{"compound": "silicon nitride wet-etch step in which aqueous F⁻ with NH₄⁺ breaks the Si-N bond of the model cluster Si(NH₂)₃-NHSiH₃", "system": "explicit solvation by 3 extra waters, 1 molar etchant in preassociated form, associative channel", "method": "ωB97M-V/SMD//B3LYP-D4", "remark": "this method missed its lab check; in ωB97M-V/SMD it lies below a neighboring minimum, so is no barrier from that side", "Gibbs energy of the third transition state relative to the separated reactants (Si-N breaks, 25 °C) [kJ/mol]": 22.6}
{"compound": "the gas-phase dissociative ionization e⁻ + Zn(OMe)2 → Zn(OMe) + OCH3⁺ (rearranged) + 2 e⁻", "method": "PBE0-D3(BJ)//ωB97X-D3(BJ)", "remark": "not checked against measurements", "thermochemical threshold energy at 0 K [eV]": 10.66}
{"compound": "gas-phase dissociative ionization e⁻ + RhCp(C2Me2)(CO) → RhCp(CO) + MeC≡CMe⁺ + 2 e⁻", "system": "C2Me2: 2-butyne", "method": "PBE0-D3(BJ)//ωB97X-D3(BJ)", "remark": "not checked against measurements; a ground state's spin is unsure", "thermochemical threshold energy at 0 K [eV]": 11.06}
{"compound": "gas-phase reaction SeMe(NHMe) → SeMe + NHMe", "method": "a collision-limit estimate on r²SCAN-D4//PBE0-D3(BJ)", "remark": "not checked against measurements", "log10 of an upper bound on the high-pressure rate constant in s⁻¹ (200 °C)": -3.8, "log10 of an upper bound on the high-pressure rate constant in s⁻¹ (300 °C)": 0.0, "log10 of an upper bound on the high-pressure rate constant in s⁻¹ (400 °C)": 2.7}
{"compound": "amorphous multicomponent oxide with In, Ga and Zn cations in a mole ratio of 1:2:1", "system": "Ga atom (neighbours O at 1.85, 1.85 and 1.86 Å; nearest metal Zn at 3.05 Å; 1.82 Å from the defect) with the most spin in its sphere at an O vacancy (charge +1; the missing O was bonded to 1 In, 2 Ga and 1 Zn; nearest metals Ga at 1.8 Å, Zn at 2.3 Å, Ga at 2.4 Å, In at 2.5 Å and Ga at 3.6 Å)", "method": "LAK on r²SCAN geometries", "remark": "a learned potential made the glass; this form is never the stable one in HSE06", "net s spin on the atom (in its PAW sphere) [electrons]": 0.109, "net p spin on the atom (in its PAW sphere) [electrons]": 0.107, "net d spin on the atom (in its PAW sphere) [electrons]": 0.005}
{"compound": "amorphous phase of InGaZnO₄ (3 K/ps quench)", "system": "Zn atom (bonded to 5 O at 2.02 to 2.10 Å), melt-quench model no. 3, without defects", "method": "r²SCAN with semicore states", "remark": "such values missed their lab check; a learned potential made the glass", "quadrupole coupling C_Q of ⁶⁷Zn [MHz]": 15.0}
{"compound": "AlH(CH₃)₂ + CH₃ → Al(CH₃)₂ + CH₄ (abstraction, gas phase)", "method": "PBE0-D3(BJ)//ωB97X-D3(BJ)", "reaction enthalpy at 298 K [kJ/mol]": -90.1}
{"compound": "4H-carborundum", "space_group": "P6₃mc", "system": "Cl-for-C substitution, 4H polytype, charge -1, Cs symmetry, atom: the defect's Cl, with 4 Si as neighbours", "method": "r²SCAN", "single-atom (Einstein) wavenumber (stiffest axis, with all other atoms held) [cm-1]": 303, "single-atom (Einstein) wavenumber (middle axis, with all other atoms held) [cm-1]": 294, "single-atom (Einstein) wavenumber (softest axis, with all other atoms held) [cm-1]": 235}
{"compound": "clean Mo(110)", "system": "reaction GaMe3 → GaMe2* + Me* (GaMe3 = trimethylgallium) at a full inhibitor layer of butanethiol (bound by BuSH → C4H9S* + ½ H2; 5.9 per nm²), less one molecule per cell,, simulation cell cross-section 1.54 nm²", "method": "r²SCAN+rVV10", "remark": "not checked against measurements; the top may be a constrained point on the way into the layer", "transition-state energy (relative to the separated reactants) [eV]": 0.33}
{"compound": "amorphous multicomponent oxide with In, Ga and Zn cations in a mole ratio of 1:3:2", "system": "O atom (bonded to 1 Ga and 2 Zn; 3.62 Å from the defect) at an O vacancy holding one H (charge +1; as H on metal; the missing O was bonded to 2 In and 1 Ga; nearest metals Ga at 1.8 Å, In at 2.1 Å, In at 2.2 Å, Ga at 3.1 Å and Ga at 3.2 Å)", "method": "LAK on r²SCAN geometries", "remark": "such values missed their lab check; a learned potential made the glass", "quadrupole coupling C_Q of ¹⁷O [MHz]": 3.97}
{"compound": "interstitial H at the Σ3 (112)[1-10] symmetric tilt grain boundary in fluorite CoSi2", "system": "solute concentration at the boundary of 1 atom/1.04 nm²", "method": "r²SCAN", "remark": "not checked against measurements; the fracture surfaces are metastable", "Rice-Wang change in the work of separation per solute atom (negative if embrittling) (solute at its most stable site on either fracture surface) [eV]": -1.07, "change in the work of separation per area (solute at its most stable site on either fracture surface) [J/m²]": -0.17, "free-surface segregation energy from an interstitial site in bulk CoSi2 (negative if bound) (solute at its most stable site on either fracture surface) [eV]": -1.53}
{"compound": "isolated Ga⁰–Hg⁰ atom pair", "system": "lowest state found, referenced to the free atoms", "method": "scalar-relativistic ωB97M-V", "remark": "not checked against measurements", "interaction energy (0.35 Å apart) [eV]": 8594.5, "interaction energy (0.4 Å apart) [eV]": 5894.9, "interaction energy (0.45 Å apart) [eV]": 4168.5, "interaction energy (0.5 Å apart) [eV]": 2990.0, "interaction energy (0.6 Å apart) [eV]": 1572.2, "interaction energy (0.7 Å apart) [eV]": 881.0}
{"compound": "first transition state in the aqueous cleavage of the Si-O bond of Si(OH)3-OHf(OH)3 (a cluster model of a silicate of Hf) by H3PO4", "system": "3 further explicit waters, etchant at 1 mol/L, associative path; at this point: Si-O forms and H transfer", "method": "B3LYP-D4/C-PCM", "Si-O distance (bond to the leaving group) [Å]": 1.692, "magnitude of the imaginary frequency [cm-1]": 795, "Si-O distance (forming bond) [Å]": 1.866, "angle between the forming bond and the bond to the leaving group [degrees]": 90}
{"compound": "gaseous BMe2(CH2tBu)⁺", "system": "doublet, cation of: dimethyl(neopentyl)borane", "method": "ωB97X-D3(BJ)", "zero-point energy [eV]": 6.134}
{"compound": "clean Ru(0001)", "system": "reaction Ru(chd)(CO)3 → Ru(chd)(CO)2* + CO* (Ru(chd)(CO)3 = tricarbonyl(1,3-cyclohexadiene)ruthenium) at a full inhibitor layer of ethanol (bound by EtOH → C2H5O* + ½ H2; 5.7 per nm²), 10 Pa gas pressure, 1.57 nm² cell", "method": "transition-state theory on rev-vdW-DF2//r²SCAN+rVV10", "remark": "not checked against measurements; from a constrained structure, not a true saddle; the inhibitors move aside, over an unknown barrier; the top may be a constrained point on the way into the layer; with estimated vibrations", "Arrhenius activation energy of the reaction from the adsorbed state (250 °C) [eV]": 0.97, "log10 of the rate constant of the reaction from the adsorbed state in s⁻¹ (250 °C)": 2.7, "log10 of the reaction probability per collision (250 °C)": -12.6}
{"compound": "five-coordinate site of GaF₃(011̄2)", "system": "reaction Ga* + 3 F* + Si(CH3)3(OCH3)(g) → Ga vacancy + GaF2(OCH3)(g) + SiF(CH3)3(g) at a top Ga atom (originally bonded to 5 F), 2.01 nm^2 surface supercell", "method": "RPBE//r²SCAN+rVV10", "remark": "r2SCAN+rVV10 missed its lab check on which materials etch", "overall reaction energy per atom removed [eV]": 1.92}
{"compound": "acetic acid adsorbed on bare α-quartz SiO2(0001), closed by siloxane bridges", "system": "coverage 0.70 per nm², intact", "method": "RPA@PBEsol//r²SCAN+rVV10", "remark": "not checked against measurements", "adsorption energy (negative if bound) [eV]": -0.27}
{"compound": "reaction 1/2 [RhCl(CO)2]2(g) + 1/2 H2(g) → Rh(s) + 2 CO(g) + HCl(g)", "method": "r²SCAN+rVV10//rev-vdW-DF2", "remark": "this method missed its lab check, putting depositions too far uphill", "electronic reaction energy [eV]": 1.75, "reaction free energy with each gas at 1 bar (200 °C) [eV]": 0.28, "reaction free energy with each gas at 1 bar (300 °C) [eV]": 0.00, "reaction free energy with each gas at 1 bar (400 °C) [eV]": -0.28}
{"compound": "reaction dmap* → CH3N(CH3)CH2C(CH3)O* + H* on Al-terminated θ-CuAl2(001)", "system": "dmap: 1-dimethylamino-2-propoxide", "method": "harmonic transition-state theory on optB88-vdW//rev-vdW-DF2", "remark": "the same calculation in rev-vdW-DF2 missed its lab check on barriers; the saddle has no imaginary mode on a rigid slab", "log10 of the forward rate constant in s⁻¹ (200 °C)": -4.0, "log10 of the forward rate constant in s⁻¹ (300 °C)": -1.0, "log10 of the forward rate constant in s⁻¹ (400 °C)": 1.1, "log10 of the backward rate constant in s⁻¹ (300 °C, per site at unit coverages)": 0.1}
{"compound": "zinc-blende CdS", "space_group": "F-43m", "system": "As on S's site", "method": "DD-RSH-CAM", "remark": "a further charge may be stable; this method missed its lab check", "highest stable charge [e]": 5, "lowest stable charge [e]": -1}
{"compound": "Si-terminated HfSi(210) (lattice constants b < c < a) with adsorbed HfCl₄", "method": "RPBE//rev-vdW-DF2", "remark": "the same calculation in rev-vdW-DF2 missed its lab check on binding energies", "harmonic free energy of adsorption at 10 Pa (200 °C) [eV]": 0.29, "harmonic free energy of adsorption at 10 Pa (300 °C) [eV]": 0.57, "harmonic free energy of adsorption at 10 Pa (400 °C) [eV]": 0.84}
{"compound": "RuCp2 adsorbed on amorphous Si2N2O with 1.7 NH2, 3.4 OH and 3.4 NH per nm²", "system": "adsorbed without dissociation, 0.85/nm²", "method": "RPBE-D3//r²SCAN+rVV10", "remark": "not checked against measurements; one small patch, and a learned potential made the glass; the surface is metastable, as it has a lower form", "adsorption energy (negative if bound) [eV]": -0.77}
{"compound": "bond scission in SiH₃SiH₂SiH₂* to give SiH₂SiH₂* and SiH₃* on ZrSi₂(021) with Si termination (axis convention c < a < b)", "method": "rev-vdW-DF2", "Si-Si distance in the transition state (breaking bond) [Å]": 2.71, "magnitude of the transition state's imaginary frequency (rigid slab) [cm-1]": 231, "net Bader charge on the adsorbate in the transition state [e]": -0.34, "zero-point correction to the forward barrier [eV]": -0.06}
{"compound": "the gas-phase dissociative ionization e⁻ + PH2(CF3) → PH(CF3)⁺ (rearranged) + H + 2 e⁻", "method": "r²SCAN-D4//ωB97X-D3(BJ)", "remark": "not checked against measurements", "thermochemical threshold energy at 0 K [eV]": 11.70}
{"compound": "CuAu-I GaAlAs₂", "system": "Zr-for-Ga substitution, atomically ordered alloy, each species in equilibrium with its pure elemental phase", "method": "r²SCAN with HSE06 band edges", "remark": "not checked against measurements", "formation energy with Fermi level in mid gap [eV]": 0.43, "most stable charge with Fermi level in mid gap [e]": 1}
{"compound": "disordered RuO2 layer on Ru(0001), with 3.8 OH per nm² (a model of ruthenium's native oxide)", "system": "HfCl4 adsorbed on a full inhibitor layer of bis(dimethylamino)dimethylsilane (bound by SiMe2(NMe2)2 + H* → SiC4H12N* + C2H7N; 1.9 per nm²), 1.57 nm² cell", "method": "rev-vdW-DF2//r²SCAN+rVV10", "remark": "not checked against measurements; its electronic state is in doubt; one patch of a glass that a learned potential made", "molecular adsorption energy (negative if bound) [eV]": -0.50}
{"compound": "HfO₂:Si (Pca2₁, Si on 6.25% of cation sites)", "system": "(001) film under -1% biaxial strain, one quasirandom Hf₃₀Si₂O₆₄ supercell, lowest of the unconstrained polarization-reversal paths found, 32 f.u. reversed", "method": "r²SCAN+rVV10", "remark": "not checked against measurements; the path passes a structure below both polar states", "switching barrier [meV per formula unit]": 12.8}
{"compound": "WOCl₄ adsorbed on the clean NiSi(010) surface, indexed in the Pnma setting with b shortest", "system": "adsorbed without dissociation, 0.89/nm²", "method": "rev-vdW-DF2", "remark": "not checked against measurements; may include a relaxation of the slab itself; the thin slab distorts; the surface is metastable, as it has a lower form; at best metastable, as a reacted form is lower in r2SCAN+rVV10", "adsorption energy (negative if bound) [eV]": -2.93}
{"compound": "the gas-phase dissociative ionization e⁻ + SnBrI → SnI + Br⁺ + 2 e⁻", "method": "r²SCAN-D4//ωB97X-D3(BJ)", "remark": "not checked against measurements", "thermochemical threshold energy at 0 K [eV]": 15.16}
{"compound": "H-covered (0001) surface of GaN", "system": "reaction SiH4(g) + H* → SiH3* + H2(g) (exchange with a surface group; the molecule's Si atom gives one of its own H atoms to the leaving group, and takes the surface's) at a surface Ga atom, θ_H = 0.75 ML, cell area 1.05 nm²", "method": "RPBE//r²SCAN+rVV10", "remark": "not checked against measurements", "adsorption energy before reaction (negative if bound) [eV]": -0.03, "reaction energy (from the separated reactants to the separated products) [eV]": 0.15, "reaction energy (from the separated reactants to the adsorbed products, before desorption) [eV]": 0.19, "desorption energy of the gaseous product [eV]": -0.04}
{"compound": "amorphous multicomponent oxide with In, Ga and Zn cations in a mole ratio of 1:1:2", "system": "In atom (neighbours O at 2.05, 2.07, 2.07 and 2.11 Å; nearest metal Zn at 2.94 Å; 3.15 Å from the defect) at interstitial H (charge 0; as H on metal; nearest metals Zn at 1.8 Å, Ga at 2.7 Å, Zn at 2.9 Å, In at 2.9 Å and In at 3.2 Å)", "method": "LAK on r²SCAN geometries", "remark": "a learned potential made the glass; the structure isn't a minimum in HSE06; the isotropic part lacks core polarization; this form is never the stable one in HSE06", "isotropic ¹¹⁵In hyperfine coupling [MHz]": -27.0, "principal ¹¹⁵In hyperfine value (smallest in size) [MHz]": -25.9, "principal ¹¹⁵In hyperfine value (middle in size) [MHz]": -26.5, "principal ¹¹⁵In hyperfine value (largest in size) [MHz]": -28.5}
{"compound": "deprotonation of [Ti(C₆H₄O₂)(OH)₂(H₂O)₂] to [Ti(C₆H₄O₂)(OH)₃(H₂O)]⁻ and H⁺ in aqueous solution", "system": "ligand, in any protonation state: catecholate", "method": "ωB97M-V/C-PCM//B3LYP-D4 with no outer waters and a literature proton hydration energy", "remark": "the same calculation in ωB97M-V/SMD missed its lab check", "pKa at 25 °C": 3.3}